[PBEsol] Ru4SrSb12 (Im-3, cubic), substitutional In on the Sb site, 1 in 24: substitution energy = 1.02 eV